Calculated properties

Q: What does PET-OMat-S (machine-learned potential) give for Hf2MnIn in #123?
A: The elastic stiffness constant C44 is 41.51 GPa, the Poisson's ratio νH in the Hill approximation is 0.342, the polycrystalline longitudinal sound velocity is 3.728 km/s, the transverse sound velocity vt of the polycrystalline aggregate is 1.827 km/s and the Debye characteristic temperature from elastic data is 229.3 K.

Q: What does PET-OMat-S (machine-learned potential) give for SrMn2N3 in #63?
A: The cell volume per atom is 14.0 A^3/atom.

Q: What does HSE06 give for LiNbO3-type zinc metatitanate in #161 (+1.2% [0001] uniaxial strain)?
A: The theoretical electronic band gap is 4.61 eV.
In experiments on unstrained ZnTiO3 (R-3), the band gap is 3.1 eV.

Task: estimate the r²SCAN result for Fe13Ni in Amm2 (+1.5% biaxial strain in the (100) plane, other dimensions held) (remark: doubtful: it relaxed to a cell whose proportions differ from the given one's by over 8%).
Answer: density of electronic states g(E) within roughly 0.4 eV on either side of the Fermi level 0.771 states/eV per atom, spin polarization near EF -65.57 %, highest spin magnetic moment among all atomic sites 2.958 μB, E(ε) − E(0) 6.854 meV/atom and mean in-plane stress σ∥ (positive = tensile) 5.920 GPa

Q: What does revTPSS give for Ti3NbN in #221?
A: The cell volume per atom is 14.3 A^3/atom.

Task: estimate the r²SCAN result for ScAg2GaS4 in #1.
Answer: effective mass of electrons 0.38 m₀

Task: estimate the BEEF-vdW result for Ti6Ga2C in #225 (remark: doubtful: it includes the strain energy of another functional's geometry).
Answer: ΔHf -0.44 eV per atom

Task: estimate the HSE06 result for BaGe3Te4 in #6.
Answer: theoretical electronic band gap 0.94 eV